First-principles data

ZrHfO$_{4}$ (Pc), N at an interstitial site (N$_\text{i}$), polar orthorhombic phase, Hf and Zr in alternate (001) planes, charge -1, at a 3-fold site of O, C1 symmetry, atom: the defect's N, with 1 O, 2 Zr and 1 Hf as neighbours / r²SCAN / highest single-atom vibrational wavenumber with all other atoms frozen 714 cm⁻¹ / Einstein-oscillator wavenumber ν̃_E for one atom vibrating along its second-stiffest axis in an otherwise rigid lattice 625 cm⁻¹ / Einstein wavenumber along the softest principal axis (all other atoms fixed) 484 cm⁻¹
bixbyite In$_{2}$O$_{3}$ (Ia$\bar{3}$), Ga on the In site (Ga$_\text{In}$), In site with S$_{6}$ symmetry, charge state +2, free-carrier scattering neglected, defect concentration 1 × 10²⁰ cm⁻³ / HSE06 (partly with r2SCAN force constants) + T-matrix and Boltzmann transport (remark: the same calculation in r2SCAN missed its lab check on dopants that give free carriers; the defect's scattering is probably a little low; rough, as an atom is too loosely held to be harmonic) / κ$_{ph}$ at 300 K for a 20 nm phonon-boundary scattering length 3.07 W/mK / κ$_{ph}$ at 300 K for a 100 nm phonon-boundary scattering length 4.52 W/mK / κ$_{ph}$ at 300 K for a 1000 nm phonon-boundary scattering length 7.15 W/mK
silicon solute at the Σ5 (210)[001] coincidence-site-lattice symmetric tilt boundary in bcc molybdenum, A = 0.89 nm² per solute / r²SCAN (remark: not checked against measurements) / E$_{seg}$^FS (substitutional site in bulk Mo → most stable site on either fracture surface, negative = bound) -1.77 eV
bare TiN(100), reaction Mo(NMe2)4 → C8H23MoN4* + H* (by C-H scission, on the surface's metal atoms; Mo(NMe2)4 = tetrakis(dimethylamido)molybdenum) at a full inhibitor layer of bis(dimethylamino)dimethylsilane (bound by SiMe2(NMe2)2 → SiC4H12N* + C2H6N*; 1.1 per nm²), 1.78 nm² cell / optB88-vdW//r2SCAN+rVV10 (remark: not checked against measurements; its electronic state is in doubt) / saddle-point energy relative to the isolated reactants 0.86 eV / reaction barrier from the adsorbed state 1.78 eV / shift of the transition-state energy by the inhibitor, inhibited less uninhibited surface, each at its best site 3.54 eV
a free-standing (110) film of 6 cation layers cut from tetragonal (P42/nmc) HfO2, indexed on a 3.6 × 3.6 × 5.2 Å cell, with 1 HCl taken up on each face per 26 Å² cell / LDA on r2SCAN+rVV10 geometries (remark: not checked against measurements; the film left that phase as it relaxed, and what it became depends on the search; the bare film was held to its symmetry) / integral adsorption energy per HCl, starting from the uncovered film (negative for exothermic uptake) -3.311 eV
gas-phase dissociative electron attachment e⁻ + Bi(NMe2)3 → Bi(NMe2)2⁻ + NMe2 / ωB97M-V//ωB97X-D3(BJ) (remark: not checked against measurements) / minimum energy thermochemically required for the reaction at 0 K 0.58 eV
amorphous multicomponent oxide with In, Ga and Zn cations in a mole ratio of 5:1:6, O vacancy holding one H (charge 0; as H on metal; the missing O was bonded to 2 In and 2 Zn; nearest metals In at 2.0 Å, Zn at 2.0 Å, In at 2.2 Å, Zn at 2.7 Å and Ga at 3.6 Å) / HSE06 (remark: not checked against measurements; a learned potential made the glass) / energy above the average of the two neighbouring charge states (positive values indicate a form that is never stable) 0.83 eV
gaseous CdH2⁻, doublet, anion of: cadmium dihydride / ωB97X-D3(BJ) (remark: the ion is at best metastable) / ZPE 0.203 eV
gas-phase ligand exchange Ru(Me-amd)2(CO)2 + Si2H6 → RuH(Me-amd)(CO)2 + CH3NC(CH3)N(CH3)SiH2SiH3, Me-amd: N,N'-dimethylacetamidinate / ωB97X-V / r(Ru–H) for the bond formed in the first product 1.54 Å / Mayer bond order of the new Ru-H bond in the first product 0.95 / charge on Ru in the first product from Hirshfeld population analysis 0.34 e
2H-MoS2 (P63/mmc), interstitial H next to interstitial H, 2H polytype, at the measured lattice, charge 0, Ci symmetry, local vibrational mode: the 2nd highest of 4, mainly a rattling of the whole H2 molecule / r²SCAN / isotope shift of the harmonic frequency on replacing both H atoms of the defect with D -185.3 cm⁻¹ / harmonic frequency ratio r = ω(H,H)/ω(D,D) for the doubly deuterated defect 1.357
CH$_{3}$NH$_{2}$(ads) → CH$_{2}$NH$_{2}$(ads) + H(ads) on CoSi$_{2}$(110) with mixed Co/Si termination / r2SCAN+rVV10//rev-vdW-DF2 (remark: not checked against measurements) / reaction energy with each species adsorbed separately -0.07 eV
gaseous SiBr(NMe2)2⁺, singlet, cation of: bromobis(dimethylamido)silicon / ωB97X-D3(BJ) / ZPE 4.646 eV